Q: What does PET-OMat-S (machine-learned potential) give for Heusler Co2MnGa (Fm-3m)?
A: The isotropic shear modulus μ (Hill approximation) is 101.4 GPa, the VRH Young's modulus is 260.0 GPa, the C11 is 278.6 GPa, the C12 is 158.4 GPa, the C44 is 144.1 GPa and the Hill-averaged Poisson ratio is 0.282.

Q: What does PET-OMAD-S (machine-learned potential) give for monoclinic ordered GaP0.5As0.25Sb0.25 (Cm)?
A: The isotropic shear modulus μ (Hill approximation) is 37.97 GPa, the VRH Young's modulus is 95.59 GPa, the Hill-averaged Poisson ratio is 0.259, the empirically estimated Vickers hardness is 5.733 GPa, the polycrystalline longitudinal sound velocity is 4.861 km s⁻¹ and the polycrystalline transverse sound velocity is 2.773 km s⁻¹.

Task: estimate the SevenNet-l3i5 (machine-learned potential) result for rhombohedral ZnSnO3 (zinc tin trioxide) (R32).
Answer: isotropic shear modulus μ (Hill approximation) 48.57 GPa, VRH Young's modulus 131.6 GPa, C11 241.8 GPa, C12 136.7 GPa, C13 95.24 GPa and C33 227.7 GPa

Task: estimate the PBE+SOC result for BaCa3 (Fm-3m).
Answer: isotropic shear modulus μ (Hill approximation) 7.64 GPa, VRH Young's modulus 19.49 GPa, C11 18.31 GPa, C12 12.55 GPa, C44 14.33 GPa and Hill-averaged Poisson ratio 0.276

Task: estimate the DFT (r2SCAN) result for hexagonal SrScGeH (P-6m2).
Answer: isotropic shear modulus μ (Hill approximation) 31.21 GPa, VRH Young's modulus 78.59 GPa, Hill-averaged Poisson ratio 0.259, polycrystalline longitudinal sound velocity 4.852 km s⁻¹, polycrystalline transverse sound velocity 2.767 km s⁻¹ and Debye temperature derived from elastic moduli 331.9 K

Q: What does PET-OMat-S (machine-learned potential) give for cubic ordered W0.5Mo0.5O3 (Fm-3m)?
A: The isotropic shear modulus μ (Hill approximation) is 118.1 GPa, the VRH Young's modulus is 297.2 GPa, the C11 is 538.4 GPa, the C12 is 38.41 GPa and the C44 is 67.68 GPa.

Q: What does EAM (force field) give for cubic Cu4Ti3Al (Im-3m)?
A: The isotropic shear modulus μ (Hill approximation) is 22.31 GPa, the VRH Young's modulus is 62.09 GPa, the C11 is 96.13 GPa, the C12 is 95.04 GPa, the C44 is 71.75 GPa and the Hill-averaged Poisson ratio is 0.392.

Q: What does DFT (r2SCAN) give for hexagonal WSn2 (P6422)?
A: The isotropic shear modulus μ (Hill approximation) is 77.49 GPa, the VRH Young's modulus is 197.6 GPa, the C11 is 246.7 GPa, the C12 is 76.18 GPa and the C13 is 101.1 GPa.

Q: What does PET-OMat-S (machine-learned potential) give for orthorhombic Ta3Si4As2 (C222)?
A: The isotropic shear modulus μ (Hill approximation) is 97.20 GPa and the VRH Young's modulus is 243.1 GPa.

Task: estimate the rigid-ion Morse (force field) result for rhombohedral ordered Sn0.75Si0.25O2 (R-3).
Answer: isotropic shear modulus μ (Hill approximation) 111.8 GPa, VRH Young's modulus 291.6 GPa, C11 448.6 GPa, C12 188.1 GPa, C13 124.1 GPa and C33 468.2 GPa

Task: estimate the Stillinger-Weber (force field) result for trigonal CdHgZnTe3 (P3m1).
Answer: isotropic shear modulus μ (Hill approximation) 18.21 GPa, VRH Young's modulus 48.34 GPa, C11 77.04 GPa, C12 35.75 GPa, C13 31.15 GPa and C33 70.72 GPa

Task: estimate the PET-OMat-S (machine-learned potential) result for GaCrP (P-62m).
Answer: isotropic shear modulus μ (Hill approximation) 44.83 GPa, VRH Young's modulus 122.0 GPa, C11 216.6 GPa, C12 146.6 GPa, C13 84.63 GPa and C33 251.2 GPa

Q: What does PET-OMat-S (machine-learned potential) give for cubic YH3 (yttrium(III) hydride) (Pm-3m)?
A: The isotropic shear modulus μ (Hill approximation) is 15.21 GPa, the VRH Young's modulus is 40.08 GPa, the C11 is 101.0 GPa, the C12 is 4.37 GPa and the C44 is 5.15 GPa.

Task: estimate the GFN1-xTB (tight binding) result for CGeSi14 (P-42m).
Answer: isotropic shear modulus μ (Hill approximation) 49.43 GPa, VRH Young's modulus 126.2 GPa, C11 143.1 GPa, C12 70.49 GPa, C13 70.57 GPa and C33 139.8 GPa

Task: estimate the PET-OMAD-S (machine-learned potential) result for rhombohedral ordered AlP0.75As0.25 (R3m).
Answer: isotropic shear modulus μ (Hill approximation) 40.74 GPa, VRH Young's modulus 104.3 GPa, C11 141.4 GPa, C12 52.27 GPa, C13 43.19 GPa and C33 150.6 GPa

Task: estimate the SevenNet-0 (machine-learned potential) result for Cs2FI (P4/mbm).
Answer: isotropic shear modulus μ (Hill approximation) 5.96 GPa, VRH Young's modulus 15.90 GPa, C11 33.64 GPa, C12 16.48 GPa, C13 5.87 GPa and C33 24.71 GPa